Calculated properties

| crystal | case | functional | remark | ⁶⁷Zn quadrupolar coupling constant C_Q [MHz] |
|---|---|---|---|---|
| underdense amorphous InGaZnO4 of density 5.53 g/cm³ | Zn atom (bonded to 4 O; 2.89 Å from the defect) at interstitial H (charge -1; as H on metal; nearest metals In at 2.0 Å, In at 2.0 Å, Zn at 2.4 Å, Zn at 2.9 Å and In at 3.1 Å) | HSE06 on r2SCAN geometries | such values missed their lab check; a learned potential made the glass; usually not the lowest form at this charge | -14.1 |